GaInSe2, isolated sheet; DFT (PBEsol); theoretical bandgap: 1.63 eV
MgSiO3 in No. 12; MACE-MPA-0 (machine-learned potential); minimum optical phonon frequency ω_min at the Γ point (imaginary modes negative): 142.5 cm-1